Computed values

- amorphous InGaZnO₄ with a low mass density of 5.24 g cm⁻³, O atom (neighbours Ga at 1.91 Å (which has 4 O), Zn at 1.92 Å (4 O), Ga at 1.94 Å (4 O), Zn at 2.43 Å (4 O); 2.71 Å from the defect) at an O vacancy (charge +2; the missing O was bonded to 2 In and 2 Zn; nearest metals In at 2.0 Å, Zn at 2.2 Å, Zn at 2.3 Å, Ga at 3.4 Å and Ga at 3.8 Å): LAK ΔSCF on r2SCAN geometries (remark: not checked against measurements; a learned potential made the glass; includes a lasting rearrangement of the glass; without the cell's charged background, about 0.2 eV higher per unit of positive charge) core-level O 1s binding-energy shift (relative to its element's mean in the defect-free film) 0.80 eV